At the r2SCAN+D3(BJ) level, PdPt5Te12 [C2/m] shows an average DOS within approximately ±0.4 eV of the Fermi level of 0.339 states/eV per atom.